Q: What does r2SCAN+rVV10 give for CsLiCr₂As₂ [P4/nmm]?
A: The magnetic moment is 0.00 μB per atom.

Q: What does DFT (r2SCAN) give for VCoGa8 [Imma]?
A: The magnetic moment is 0.00 μB per atom.

Task: estimate the DFT (r2SCAN) result for MoReOs2 [Cmcm].
Answer: magnetic moment 0.00 μB per atom

Task: estimate the DFT (r2SCAN) result for CoCr3S6 [R3].
Answer: magnetic moment 0.90 μB per atom

Task: estimate the DFT (r2SCAN) result for phosphorus nitride imide [P1].
Answer: magnetic moment 0.00 μB per atom

Task: estimate the r2SCAN+U result for MgCrP2O7 [P2].
Answer: magnetic moment 0.00 μB per atom

Task: estimate the r2SCAN+rVV10 result for Mg₅NiMnO₈ [Immm].
Answer: magnetic moment 0.00 μB per atom

Task: estimate the DFT (r2SCAN) result for PbS2 [I4/mcm].
Answer: magnetic moment 0.00 μB per atom

Q: What does r2SCAN+U give for Cs₃W₂F₉ [R3m]?
A: The magnetic moment is 0.00 μB per atom.

Task: estimate the DFT (r2SCAN) result for Mg₂BN₂Cl [C2/m].
Answer: magnetic moment 0.00 μB per atom

Q: What does DFT-PBE give for LiBaInP₂ [P2₁/c]?
A: The magnetic moment is 0.00 μB per atom.

Task: estimate the DFT (r2SCAN) result for Li₄CdO₃ [R3̄m].
Answer: magnetic moment 0.00 μB per atom